Simulation summary

r2SCAN+rVV10 predicts that Cd3BeSe4 (I-42m) has a ΔE_f of -0.8 eV/atom.
r²SCAN predicts that Al3ZnY2 (R-3m) has a net magnetization of 0.0 Bohr magnetons per atom.
r²SCAN predicts that Ta2BC (Cmcm) has a ΔE_f of -0.7 eV/atom.
r2SCANh gives WCdN2 (P63mc) a volume of 12 Å^3/atom.
r²SCAN gives B1 zinc monoxide(100) surface an IP of 5.2 eV. Experimentally, ZnO (P63mc) has an ionisation energy of 7.47 eV.
r²SCAN gives LaCuTe2 (P21/c) a volume of 28 Å^3/atom.
r2SCAN's bands fitted to HSE06's (with spin-orbit coupling) gives Bi4Te3Se3 (R3m) (temperature: 600, bands: hse06, doping: 20) a HSE06+SOC band gap of the bands used (negative for band overlap) of 0.11 eV.
Boltzmann equation in r2SCAN gives ZnYb2Se4 (Fd-3m) a wave-like tunneling fraction of the lattice thermal conductivity at 300 K from the Boltzmann transport equation with r2SCAN of 2.79 % and a mean relative phonon linewidth at 300 K (BTE, r2SCAN) of 1.44 %.
r²SCAN gives OsNiLa2O6(011) surface (P21/c) a surface energy γ of 1.3 J/m^2.
r2SCAN, from the Fermi surface predicts that TaMgN2 (I41/amd) has an average unscreened plasma frequency of 5.53 eV.
r²SCAN gives Na5AsSe4Br2 (Amm2) a theoretical Kane parameter E_p for the transition across the lowest direct bandgap of 0.00 eV.
r²SCAN predicts that B2 AgLa(221) surface has a WF of 2.8 eV.
fully quasi-harmonic phonons in HSE06+D3 (with r2SCAN's k-mesh correction) gives Nb3S2 (I4/mmm) a full-QHA orientation-averaged linear expansion coefficient α_L at 300 K with the HSE06 hybrid functional of 9.1 ppm/°C.
r²SCAN predicts that ScAl3N4 (Pmn21) (temperature: 300) has a κ_ph ∥ c (300 K, BTE, r2SCAN) of 67.38 W m-1 K-1.
r2SCAN+rVV10 gives ZnMgCaAs2(10-12) surface (P3m1) a surface energy γ of 0.9 J/m^2.
r2SCAN, harmonic predicts that InNiY (P-62m) has a max. phonon freq. (r2SCAN) of 212 cm^-1, a min. cell-doubling phonon freq. (r2SCAN, imaginary as negative) of 53 cm^-1, a first phonon band gap edge ratio from r2SCAN (upper/lower, 1 when there is no gap) of 1.06, a 1D u_rms(Ni) at 0 K (r2SCAN) of 0.048 angstrom, an average vibrational frequency of Ni (r2SCAN) of 136 cm^-1 and a ⟨F⟩_Ni (r²SCAN) of 68 N/m.